Calculated properties

Calculations on Ag2CdTiS2Te2 [Fmm2] with HISS yield a calculated smallest direct gap of 1.433 eV.

With sX-LDA, we obtain for Sr6Ag3AlSn2 [C2] (+2% uniaxial strain along [001]) a calculated band gap of 0.00 eV.

With r2SCAN meta-GGA, we obtain for LaSc2Ga2 [I4/mmm] a density of states within about 0.2 eV of the Fermi level of 0.717 states/eV per atom, a Drude plasma energy (mean over directions) of 3.026 eV, a Drude plasma energy (in the basal plane) of 2.673 eV, a Drude plasma energy (along c) of 3.632 eV, a resistivity times mean free path, ρλ (mean over directions) of 23.92 10⁻¹⁶ Ω m² and a resistivity times mean free path, ρλ (in the basal plane) of 29.41 10⁻¹⁶ Ω m².

Calculations on RuMg₂H₆ [Fm3̄m] with DFT (PBEsol) yield a formation energy of -0.42 eV/atom.

Calculations on Hg₅SSeTe₃ [R3m] with SOGGA yield an elastic constant C44 of 11.66 GPa, a Poisson's ratio (Hill average) of 0.370, a longitudinal speed of sound in a polycrystal of 2.854 km/s, a transverse speed of sound in a polycrystal of 1.296 km/s and an elastic Debye temperature of 138.2 K.

With DFT-LDA, we obtain for BiMgLi [P6₃mc] a formation energy of -0.42 eV/atom.

Calculations on AlRhRu [Cmcm] with HSE06 hybrid DFT yield a density of states within about 0.2 eV of the Fermi level of 0.525 states/eV per atom.

With PET-OMat-S (machine-learned potential), we obtain for AuAlSr₂ [Amm2] a volume of 32.0 Å³/atom.

Calculations on Al₉CuAg₂ [P3̄m1] with r2SCAN meta-GGA yield a resistivity at 300 K of 7.6 μΩ cm.

Calculations on CaScCu2Ga2 [P-3m1] with r2SCAN meta-GGA yield a lattice constant a of 4.304 Å, a lattice constant c of 6.907 Å, a density of 5.269 g/cm³ and a mean distance to the nearest neighbour of 2.665 Å.

Calculations on Cd₇S₅Se₂ [R3m] with GAM (remark: doubtful: it includes the strain energy of another functional's geometry) yield a formation energy of -0.50 eV/atom.

With r2SCAN meta-GGA, we obtain for WVHf [P3m1] a calculated band gap of 0.00 eV.